Computed values

Compound & Symmetry & Case & Theory & Remark & Result \\
\hline
diamond-cubic germanium & - & Sb–Si complex (SbGe–SiGe), at the measured lattice, charge +1 & r²SCAN & such values missed their lab check; one k-point can split like atoms by about 0.3 eV & initial-state Ge 2p core-level binding-energy shift relative to the perfect crystal, averaged over 3 atoms 3.0 Å from the defect center 0.19 eV; initial-state Ge 2p core-level binding-energy shift relative to the perfect crystal, averaged over 3 atoms 3.3 Å from the defect center 0.45 eV; initial-state Ge 2p core-level binding-energy shift relative to the perfect crystal, averaged over 5 atoms 4.2 Å from the defect center 0.22 eV; initial-state Ge 2p core-level binding-energy shift relative to the perfect crystal, averaged over 2 atoms 4.3 Å from the defect center 0.23 eV; initial-state Ge 2p core-level binding-energy shift relative to the perfect crystal, averaged over 3 atoms 5.0 Å from the defect center 0.16 eV; initial-state Ge 2p core-level binding-energy shift relative to the perfect crystal, averaged over 3 atoms 5.2 Å from the defect center 0.23 eV \\
lanthanum and vanadium co-doped tetragonal-phase ZrO2 (P42/nmc), at 9.38% and 9.38% of cation sites, respectively & - & stress-free, one quasi-random Zr26La3V3O64 cell & LDA & not checked against measurements; the tetragonal cell is distorted, and is tetragonal only on average & mean optical dielectric constant 5.70 \\
(-111) facet of monoclinic HfO2 hydroxylated to 2.3 terminal and 2.3 bridging OH sites per nm² & - & band of the symmetric In-C stretch of CH3 bonded to In (one mode per cell) at the reacting site after the step O-H* + InMe3 → O-InMe2* + CH4, 1.3 nm² cell & rev-vdW-DF2 & the product may have lower forms & mean length of the bonds involved in the stretch 2.167 Å \\
reaction Rh(C2H4)2(acac)* → Rh(C2H4)2* + acac* on Rh(211) precovered with 11.2 B per nm² & - & 1.78 nm² cell, acac: acetylacetonate & RPBE//rev-vdW-DF2 & - & transition-state energy relative to the adsorbed reactant 0.28 eV; transition-state energy relative to the gas-phase reactant 0.38 eV \\
AlH(CH3)2Cl adsorbed on Al/Cu-terminated θ-CuAl2 (101) slab & - & - & rev-vdW-DF2 & a bond is so stretched that an adsorbate may be little more than its pieces & Al–Cl bond distance in the adsorbate 2.45 Å \\
low-cristobalite SiO2 (101) facet terminated by single silanols at 4.9/nm² & - & Cl atom (in ClHOSb; bonded to Sb) of the adsorbed product of the step O-SbCl2* + H2O → O-SbCl(OH)* + HCl (earlier: SbCl3 binds at O-H and loses Cl as HCl), coverage 0.61 per nm² & r2SCAN ΔSCF on r2SCAN+rVV10 geometries & its lab check passed, but had no case like this; the product may have lower forms; less sure, as electrons probably drifted into a level that the hole pulls down & BE(Cl 2p3/2) relative to E_vac of the surface prior to adsorption (single-line experimental calibration) 204.96 eV \\
amorphous Ga-Zn-O with Ga:Zn = 1:1 & - & Ga atom (bonded to 4 O at 1.81 to 1.90 Å) (the lower in coupling of 2 such), defect-free, quenched sample 4 & r2SCAN with semicore states & such values missed their lab check; a learned potential made the glass & gallium-71 quadrupolar coupling C_Q 16.4 MHz \\
amorphous In-Zn-O with In:Zn = 5:1 & - & 11 O atoms (those within 4 Å of the defect) at interstitial H (charge -1; as H on metal; nearest metals In at 1.9 Å, In at 2.0 Å, In at 2.8 Å, Zn at 3.0 Å and In at 3.2 Å) & r²SCAN & not checked against measurements; a learned potential made the glass; usually not the lowest form at this charge; includes a lasting rearrangement of the glass; without the cell's charged background, about 0.2 eV higher per unit of positive charge & average O 1s XPS binding-energy shift (initial-state approximation, referenced to the same atoms without the defect) -0.14 eV \\
gas-phase ligand-exchange reaction GeH2Cl2 + SiH4 → GeH3Cl + SiH3Cl & - & - & ωB97X-D3(BJ) & - & reaction entropy change ΔS at 298 K and a pressure of 1 bar 9.5 J/(mol K); vibrational zero-point term in Δ_rH 2.4 kJ mol⁻¹ \\
MgZn3Se4 & P-43m & Ir-for-Zn substitution (IrZn), an ordered alloy & r2SCAN with HSE06 band edges & - & most positive stable charge state 2 e; lowest value of q among the stable charge states -1 e \\
Ru (ruthenium metal) & P6_3/mmc & vanadium atoms randomly occupying ruthenium lattice sites, 12.0 per 100 lattice sites & LDA on PBEsol geometries & - & N(E_F) 0.85 states/(eV atom) \\
zinc-blende aluminium phosphide & F-43m & Bi-for-P substitution (BiP), with the pure elements as reservoirs & r2SCAN with HSE06 band edges & not checked against measurements & formation energy ΔE_f with the Fermi level at the center of the bandgap 2.34 eV; stable charge state q at midgap E_F 0.00 e \\
O vacancy with one H inside, in amorphous InSnO (cation ratio In:Sn = 5:1) & - & mean over sites & HISS & a learned potential made the glass; not checked against measurements; in r2SCAN it would probably ionise first at some sites & minimum barrier for a single hop converting M–H to hydroxyl, q = +1 1.37 eV \\
(CH3)3CN dissociation step Mo((CH3)3CN)2(N(CH3)2)2* → Mo((CH3)3CN)(N(CH3)2)2* + (CH3)3CN* on Mo(110), CO precoverage 4.6 nm⁻² & - & 1.75 nm² cell & harmonic transition-state theory on RPBE//rev-vdW-DF2 & may be too fast, as any rise to the separated fragments isn't counted & log10 of the forward rate constant in s⁻¹ at 200 °C 5.7; log10 of the forward rate constant in s⁻¹ at 300 °C 7.0; log10 of the forward rate constant in s⁻¹ at 400 °C 7.9 \\
wurtzite GaN & P63mc & Fe on Ga's site next to interstitial Li, charge 0, spin 2, about Cs symmetry, nucleus: Ga with 4 N at 1.92 to 1.95 Å, 3.01 Å from the atom with the most spin & PBEsol on HSE06 geometries & the isotropic part lacks core polarization & A_iso(⁶⁹Ga) 11.2 MHz; axial hyperfine coupling constant b of ⁶⁹Ga (with A∥ = a + 2b) 0.91 MHz \\
single palladium atom on the (0001) face of osmium & - & - & transition-state theory on RPBE with r2SCAN+rVV10's prefactor & the same calculation in r2SCAN+rVV10 missed its lab check on barriers; only a scale, as the barrier is under 3 kT & hopping rate per path in the easiest direction at 400 °C 1.1e+11 s⁻¹ \\
the aqueous equilibrium [Al(C2H4NO2)(H2O)4]²⁺ ⇌ [Al(C2H4NO2)(OH)(H2O)3]⁺ + H⁺ & - & ligand, in any protonation state: glycinate & DLPNO-CCSD(T)/CBS//B3LYP-D4 plus ωB97M-V/SMD solvation with no outer waters and a literature proton hydration energy & the same calculation in ωB97M-V/SMD missed its lab check; the method's mean absolute error on like measurements is 4.4 log units & dissociation constant (pKa, 25 °C) 0.7 \\
Cu (copper) & Fm-3m & atomic B_ads on the (111) face, unreconstructed, with the B step (close-packed, with a triangular microfacet), on the vicinal (332) surface with terraces 11.7 Å wide, one B per 7.6 Å of step, with B in the terrace's middle, in an fcc hollow, bonded to 3 Cu of the terrace & PBEsol & converged only to about 0.04 eV & work function change relative to the clean surface 0.13 eV \\
monoclinic zirconium oxide & - & Rh-for-Zr substitution (RhZr), charge -2, spin 1/2, about C1 symmetry, nucleus: O with 3 Zr at 2.04 to 2.20 Å, 4.63 Å from the atom with the most spin & HSE06 & this charge is never the stable one; the sign means little, as η is near 1 & ¹⁷O quadrupole coupling constant -0.92 MHz; quadrupole asymmetry parameter 0.94 \\
pristine Ir(111) & - & Cl atom (in Cl3W; bonded to W) of the adsorbed product of the step WCl4* → WCl3* + Cl* (earlier: WCl5 dissociates at its bond to Cl), coverage 0.98 per nm² & RPBE ΔSCF on r2SCAN+rVV10 geometries & not checked against measurements; the product may have lower forms; a charge-transfer final state, so the main line may lie higher & Cl 2p3/2 binding energy shift relative to Cl bonded to H in gas-phase HCl (work function of the adsorbate-free surface added) -4.21 eV \\
F-terminated wurtzite ZnO(10-10) with 11.9 F/nm² & - & ligand transfer F* + SiF3Cl → Cl* + SiF4, which hands Cl to a top Zn atom (originally bonded to 4 F and 1 O), 1.34 nm² cell & ωB97M-V//r2SCAN+rVV10 & not checked against measurements; other bonds change too; the surface is metastable, as it has a lower form & ΔE from separated reactants to adsorbed products, prior to desorption -0.95 eV \\
NbN (niobium mononitride) & P-6m2 & Cd-for-N substitution (CdN) & r²SCAN & a structure wasn't relaxed in its final electronic state & partial charge on cadmium from Bader analysis -0.55 e; magnetic moment on the Cd atom 0.26 μB; trace of the relaxation volume tensor 18.6 Å3; nearest Cd–Nb separation 2.43 Å; nearest Cd–N separation 2.93 Å \\
diamond cubic elemental silicon & - & N–O complex (N_{i}–O_{i}), net spin 0 μB at charge +1 and 1 μB at charge 0 & HSE06 & one charge is never the lowest (negative U); one vibration describes it poorly; from an extrapolated curve; such barriers missed their lab check, and real ones can be far lower & classical electron-capture energy barrier from the crossing of the configuration-coordinate curves, initial charge +1 0.19 eV \\
perovskite SrHfO3 with 1 La for Sr and 1 K for Sr in 8 formula units & - & lowest arrangement found, stress-free, space group Pm, pseudocubic axes a ≤ b ≤ c & LDA & the same calculation in PBEsol on the r2SCAN+rVV10 structure missed its lab check & optical relative permittivity parallel to a 4.48; ε^∞_bb 4.50; electronic (ion-clamped) permittivity along c 4.52 \\